crystal	space group	case	functional	remark	result
the aqueous conversion of [Cu(C7H4O3)(H2O)4] (octahedral, doublet, ligand bound by 1 carboxyl O and 1 phenolic O) to [Cu(C7H4O3)(H2O)2] (square planar, doublet, ligand bound by 1 carboxyl O and 1 phenolic O)	-	balanced by liquid water; ligand, in any protonation state: salicylate	r2SCAN-D4/SMD//B3LYP-D4 with no outer waters	not checked against measurements	standard Gibbs free energy change at 25 °C -0.8 kJ mol⁻¹
titanium monosilicide	Pnma, No. 62	bound O–vacancy pair, with the vacancy on the Ti site,, O adjacent to 1 Si and 2 Ti	r²SCAN	not checked against measurements	vacancy trapping energy of interstitial oxygen neglecting zero-point energy (positive when trapping is favorable) 1.00 eV; binding energy Eb between the vacancy and the O interstitial (zero-point vibrations included, positive if binding is favourable) 1.02 eV
GaN	P63mc	ordered alloy with Sc on 1 of 2 Ga sites, wurtzite structure, neutral GaScN2 cell of symmetry P3m1, Sc fills whole (0001) planes, in tension along [0001], other stresses relaxed	r²SCAN	-	volume change at 1% tensile strain 0.4 %; volume change at 2.5% tensile strain 1.0 %; volume change at 5% tensile strain 2.1 %; volume change at 7.5% tensile strain 3.3 %; volume change at 10% tensile strain 4.7 %; volume change at 12.5% tensile strain 6.3 %
intermediate in the aqueous cleavage of the Ge-O bond of Ge(OH)3-OGe(OH)3 (a cluster model of GeO2) by water (helped by NH3)	-	3 further explicit waters, etchant at 1 mol/L, associative path; at this point: adduct	B3LYP-D4/C-PCM	-	Ge–O distance to the leaving group 1.911 Å